Crystal	Symmetry	Case	Method	Remark	Result
Co3ZnGa2	#123	-	r²SCAN	-	electronic density of states near the Fermi level (within about 0.4 eV) 0.445 states/eV per atom
γ-ZrH	#131	-	r²SCAN	-	electronic density of states near the Fermi level (within about 0.4 eV) 0.495 states/eV per atom
IrAu2Zn5	#12	neutral interstitial B (B_i), 32-atom supercell	PBEsol	-	electronic density of states near the Fermi level (within about 0.4 eV) 0.280 states/eV per atom
Zr2TiGe2	#127	neutral missing Ti atom (v_Ti), 30-atom supercell	HSE06	-	electronic density of states near the Fermi level (within about 0.4 eV) 0.571 states/eV per atom
In4AlN3P2	#160	-	PBEsol	-	electronic density of states near the Fermi level (within about 0.4 eV) 0.096 states/eV per atom
Sr4Zn	I4/mmm	Ga substituting for Zn, 1 in 5	r²SCAN+SOC	-	electronic density of states near the Fermi level (within about 0.4 eV) 1.020 states/eV per atom
Ti7RhAl4C4	#12	small pair separation	MS-PBEl	-	electronic density of states near the Fermi level (within about 0.4 eV) 0.400 states/eV per atom
L12 Pt₃Al	-	Bi dopant on an Al site, 1/8 substitution	vdW-DF3-opt2	-	electronic density of states near the Fermi level (within about 0.4 eV) 0.558 states/eV per atom
TiV2Ge2	#127	-	LDA (VWN)	-	electronic density of states near the Fermi level (within about 0.4 eV) 0.628 states/eV per atom
Ti2Co3NiSi2Ge2	C2	-	HSE06	-	electronic density of states near the Fermi level (within about 0.4 eV) 0.416 states/eV per atom; enthalpy of mixing ΔH_mix from the C222 end members Ti2Co3NiSi4 and Ti2Co3NiGe4 2.532 meV/atom
Zr5MnSb3	#193	W-for-Zr substitution (W_Zr) (8-fold site), site fraction 1/20	r²SCAN+rVV10	-	electronic density of states near the Fermi level (within about 0.4 eV) 0.653 states/eV per atom; spin polarisation in the vicinity of the Fermi level -9.72 %; total spin moment per cell 10.16 Bohr magnetons; largest local magnetic moment (spin contribution) 3.296 Bohr magnetons
Mg5Rh6Cu	#12	Au-for-Rh substitution (Au_Rh) (next to 2 Cu, 6 Mg and 6 Rh), site fraction 1/12	r²SCAN+rVV10	-	electronic density of states near the Fermi level (within about 0.4 eV) 0.682 states/eV per atom
Ta2TiC3	#164	neutral missing Ta atom (v_Ta) (site 2 of 2), 48-atom supercell	HSE12	-	electronic density of states near the Fermi level (within about 0.4 eV) 0.183 states/eV per atom
ZrTi4Ir	#12	-	HSE06	-	electronic density of states near the Fermi level (within about 0.4 eV) 0.614 states/eV per atom
L12 Pt3In	Pm-3m	-	rev-vdW-DF2	-	electronic density of states near the Fermi level (within about 0.4 eV) 0.703 states/eV per atom
TaMo3Se6Te2	#187	In-for-Mo substitution (In_Mo) (site 2 of 2), x_In = 11.1%	HSE06	-	electronic density of states near the Fermi level (within about 0.4 eV) 0.316 states/eV per atom
Ta4W3Ru	Pmmm	neutral W vacancy (site 2 of 2), 32-atom cell	PBEsol	-	electronic density of states near the Fermi level (within about 0.4 eV) 0.602 states/eV per atom
Ca2MgCu4Si3	#115	Sb-for-Si substitution (Sb_Si) (4-fold site), site fraction 1/12	PBEsol	-	electronic density of states near the Fermi level (within about 0.4 eV) 0.389 states/eV per atom
YRhAl5	P4/mmm	neutral He interstitial, 56-atom cell	r²SCAN	doubtful	electronic density of states near the Fermi level (within about 0.4 eV) 0.227 states/eV per atom
HfSbTe	C2/m	neutral Hf vacancy, 30-atom cell	HISS	-	electronic density of states near the Fermi level (within about 0.4 eV) 0.240 states/eV per atom
ZrNb2C3	Immm	neutral N interstitial, 30-atom cell	PBEsol	-	electronic density of states near the Fermi level (within about 0.4 eV) 0.311 states/eV per atom
Ba2SnBiO6	#225	Pb-for-Bi substitution (Pb_Bi), site fraction 1/4	MS-PBEl	-	electronic density of states near the Fermi level (within about 0.4 eV) 0.086 states/eV per atom
ScIrGa	#62	-	vdW-DF3-opt1	-	electronic density of states near the Fermi level (within about 0.4 eV) 0.542 states/eV per atom
Ti4VAl2C3	#160	neutral missing Ti atom (Va_Ti) (site 3 of 4), 40-atom supercell	r²SCAN+D3(BJ)-ATM	-	electronic density of states near the Fermi level (within about 0.4 eV) 0.367 states/eV per atom
TaRh	Pmma	Ti substituting for Ta (site 1 of 2), 1 in 12	PBEsol	-	electronic density of states near the Fermi level (within about 0.4 eV) 0.847 states/eV per atom
La2Pd3InSn4	#115	neutral missing Sn atom (v_Sn) (site 2 of 3), 30-atom supercell	HSE12s	-	electronic density of states near the Fermi level (within about 0.4 eV) 0.379 states/eV per atom
Ba8Bi5Te	#82	neutral interstitial C (C_i), 28-atom supercell	PBEsol	doubtful: the average over energy may be far from the value at the Fermi level itself, and can even change the other way	electronic density of states near the Fermi level (within about 0.4 eV) 0.429 states/eV per atom
W2Ru3Ir3	#187	neutral missing Ir atom (v_Ir), 24-atom supercell	r²SCAN+SOC	-	electronic density of states near the Fermi level (within about 0.4 eV) 0.649 states/eV per atom
ScHf3Al8	#156	neutral missing Hf atom (v_Hf) (next to 12 Al, 1 Hf and 3 Sc), 36-atom supercell	r²SCAN+SOC	-	electronic density of states near the Fermi level (within about 0.4 eV) 0.365 states/eV per atom
Cu2FeSnS4	P-42m	neutral Sn interstitial, 32-atom cell	PBEsol	-	electronic density of states near the Fermi level (within about 0.4 eV) 0.447 states/eV per atom; spin polarisation in the vicinity of the Fermi level -6.54 %; total spin moment per cell 1.711 Bohr magnetons; largest local magnetic moment (spin contribution) 3.110 Bohr magnetons
Hf2TlC MAX phase	-	-	r²SCAN	doubtful	electronic density of states near the Fermi level (within about 0.4 eV) 0.243 states/eV per atom
Nb4NiP	#124	neutral interstitial O (O_i), 24-atom supercell	r²SCAN	-	electronic density of states near the Fermi level (within about 0.4 eV) 0.720 states/eV per atom